With HSE06 on r2SCAN geometries, we obtain for an In atom (neighbours O at 2.06, 2.11, 2.21, 2.30, 2.33 and 2.34 Å; nearest metal Ga at 3.10 Å; 2.89 Å from the defect) at interstitial H (charge 0; as H on metal; nearest metals Zn at 1.7 Å, Ga at 2.1 Å, Ga at 2.6 Å, In at 2.9 Å and In at 3.3 Å) in amorphous InGaZnO4 (cooled at 3 K/ps) (remark: a learned potential made the glass; the structure isn't a minimum in HSE06; this method's Ga and In couplings were 30 to 70% too small in two measured radicals; the isotropic part lacks core polarization; this form is never the stable one in HSE06) an isotropic ¹¹⁵In hyperfine coupling of -50.8 MHz, a principal ¹¹⁵In hyperfine value (smallest in size) of -49.8 MHz, a principal ¹¹⁵In hyperfine value (middle in size) of -50.5 MHz and a principal ¹¹⁵In hyperfine value (largest in size) of -52.0 MHz.